DFT results

FeKO<sub>6</sub>Sc<sub>2</sub> (R-3) was studied in HSE06, where its net magnetic moment μ equals 0.3 μB/atom.

Within r2SCAN+SOC, AgCu<sub>2</sub>I<sub>4</sub> (P-42m) (+2.4% (001) biaxial strain) (remark: doubtful: the average over energy may be far from the value at the Fermi level itself, and can even change the other way) is found to have a D(E) averaged from about 0.2 eV below to about 0.2 eV above E<sub>F</sub> of 0.708 states/eV per atom.

Within r2SCAN+D3(BJ), AgBC<sub>4</sub>N<sub>4</sub> (silver tetracyanoborate) (P-43m) is found to have a ΔH<sub>f</sub> of 0.3 eV per atom.

Within PBE0-1/3, AlGaSSe<sub>2</sub> (Cc) (-3% (001) biaxial strain) is found to have a lowest Γ-point phonon frequency excluding acoustic modes (imaginary reported as negative) of 67.65 1/cm.

Co4HfZrGe4 (Cmmm) was studied in PBEsol, where its volume per atom equals 14 A^3/atom.

ordered Ba<sub>0.25</sub>Ca<sub>0.75</sub>ZnGe (C2/m) (uniaxially strained by -2.4% along [001]) was studied in r²SCAN, where its volume per atom equals 23 A^3/atom.

Ag4Ni (C2/m) was studied in SOGGA (remark: doubtful), where its spin polarisation of the electronic states near the Fermi level equals -6.49 % and its largest single-site spin moment (m<sub>max</sub>) equals 0.074 Bohr magnetons.

Within r2SCAN+rVV10, AlLuO<sub>8</sub>Ta<sub>2</sub> (P2/m) is found to have a m<sub>e</sub>* of 0.94 m₀.

Ga4B2N4AsP (Cm) was studied in HSE06, where its calculated band-gap energy equals 1.9 eV.

B<sub>12</sub>CSi (R3m) was studied in RPA@r2SCAN, where its ΔH<sub>f</sub> equals 0.0 eV per atom.

C<sub>2</sub>CdGeTi<sub>4</sub> (P-6m2) was studied in PBEsol, where its room-temperature resistivity equals 18 uOhm cm.

Within HSE06, ordered AlAs<sub>0.5</sub>Sb<sub>0.5</sub> (R3m) (uniaxially strained by +0.5% along [11-20]) is found to have a calculated lowest direct band-gap energy E<sub>dir</sub> of 1.109 eV.